Simulation summary

one added water molecule (whole or as two hydroxyls) in amorphous In-Ga oxide (In:Ga = 3:1), at a site beside a void where it rests at charge 0 as two hydroxyls, with O bonded to Ga at 2.17 Å, In at 2.21 Å, In at 2.29 Å, and O bonded to In at 2.16 Å, In at 2.19 Å, In at 2.35 Å, Fermi level at the conduction band minimum, against water vapour / DD-PBE0 (remark: a learned potential made the glass; not checked against measurements, and a related check on crystals missed; without dispersion; one site in one model) / formation energy in charge state 0: -1.47 eV
intermediate for Ge-Si bond breaking in SiGe wet etching by aqueous F⁻ (cluster model Ge(GeH3)2(OH)-SiH3), 3 further explicit waters, etchant at 1 mol/L, direct path with no adduct; at this point: with the bond broken and a new group on the center / ωB97M-V/SMD//B3LYP-D4 / net atomic charge of the germanium centre from intrinsic atomic orbitals: 0.94 e / IAO atomic charge on the departing Si atom: -0.27 e / Ge-F Wiberg bond order (new bond): 0.57
a-InGaZnO4 (low density, 4.75 g/cc), O atom (bonded to 1 In and 3 Zn at 1.93 to 2.18 Å), defect-free quenched configuration #1 / HSE06 on r2SCAN geometries (remark: such values missed their lab check; a learned potential made the glass) / ¹⁷O quadrupolar coupling constant C_Q: 2.18 MHz
CoAl (Pm-3m), interstitial B, most stable site, B next to 2 Co and 4 Al, B taken from α-rhombohedral B / r2SCAN (remark: not checked against measurements; run without spin, though r2SCAN would give the crystal moments) / solution energy without ZPE correction: 3.45 eV